DFT results

monoclinic Zr5S2 (001) surface (#15), 15.9 Å thick
functional: r²SCAN
electronic DOS in a window of about ±0.2 eV centered on the Fermi energy: 0.738 states/eV per atom

YPtP (P-6m2)
functional: DFT-LDA
electronic DOS in a window of about ±0.2 eV centered on the Fermi energy: 0.395 states/eV per atom
average Fermi velocity: 5.250 10⁵ m/s

orthorhombic Sr3Mg2Au3Sn (010) surface (#38), 13.5 Å thick
functional: N12
electronic DOS in a window of about ±0.2 eV centered on the Fermi energy: 0.621 states/eV per atom

tetragonal Pt2Au (100) surface (#139), 8.4 Å thick
functional: HSE
electronic DOS in a window of about ±0.2 eV centered on the Fermi energy: 0.728 states/eV per atom